formula & space group & system & theory & remark & shortest Sn–O bond length, q = +2 [Å] & Sn displacement from the ideal lattice site, charge state +2 [Å] \\
\hline
rutile GeO2 & P42/mnm & substitutional tin on the germanium site & DD-RSH-CAM & this charge state isn't settled & 1.90 & 0.33 \\